First-principles data

At the r2SCAN+rVV10 level, a Ga-on-B substitution (Ga_B) (site 3 of 4) in monoclinic NiCo2FeB4 [Pm] (1 in 16) shows a density of states within about 0.4 eV of the Fermi level of 0.372 states/eV per atom.
According to r2SCAN+SOC, monoclinic ordered In2.5Ga0.5N2Sb [Cm] has a density of states within about 0.4 eV of the Fermi level of 0.126 states/eV per atom.
According to DFT-r2SCAN, a Fe-on-Ir substitution (Fe_Ir) in cubic AlCoIrTi [F-43m] (1 in 8) has a density of states within about 0.4 eV of the Fermi level of 0.297 states/eV per atom, a net spin moment of the cell of 7 μB and a largest spin moment on one atom of 1.223 μB.
According to DFT-r2SCAN, a neutral Si-site vacancy (V_Si) in XA-type CoFe2Si (32-atom cell) has a density of states within about 0.4 eV of the Fermi level of 0.548 states/eV per atom, a spin polarisation near the Fermi level of -18.15 %, a net spin moment of the cell of 45.41 μB and a largest spin moment on one atom of 2.892 μB.